CHOH on Ru(0001) precovered with C7H11 (2,4-dimethylpentadienyl) at 1.3 per nm², 1.59 nm² cell, dmpd: 2,4-dimethylpentadienyl; RPBE//rev-vdW-DF2 (remark: the same calculation in rev-vdW-DF2 missed its lab check on clean surfaces; an adsorbed state may be short-lived); ΔE_form with CH4, H2O and H2 gases as the energy reference: 2.19 eV
clean NiSi(010) surface (indexed in Pnma with b as the shortest axis), Al atom (bonded to C and 2 Cl, and to Si of the surface) of intact adsorbed AlMeCl2, adsorption density 0.89 nm⁻²; r²SCAN+rVV10 (remark: the thin slab distorts; the surface is metastable, as it has a lower form; at best metastable, as a reacted form is lower); bond length d(Al-C): 1.94 angstrom; length of the shortest aluminum–chlorine bond: 2.23 angstrom; longest Al–Cl bond: 2.33 angstrom; distance from adsorbate Al to the bonded surface Si atom: 2.49 angstrom; vertical offset Δz from the highest non-H atom of the pre-adsorption surface: 2.3 angstrom